At the r²SCAN level, a Zn atom (bonded to 4 O; 3.48 Å from the defect) at an O vacancy holding one H (charge -1; as H on metal; the missing O was bonded to 1 In, 1 Ga and 2 Zn; nearest metals Zn at 1.6 Å, Zn at 1.9 Å, Ga at 2.2 Å, In at 2.6 Å and Ga at 3.0 Å) in amorphous InGaZnO4 (cooled at 3 K/ps) (remark: not checked against measurements; a learned potential made the glass; metals trap two of the electrons, and in HSE06 such forms are almost never as stable as charge +1; without the cell's charged background, about 0.2 eV higher per unit of positive charge; with the core hole its sign may differ) shows an initial-state zinc 1s core-electron binding energy minus its mean value in the film without defects of 0.27 eV and an initial-state contribution to the Zn 1s binding energy shift, referenced to the same atom with no defect present of 0.21 eV.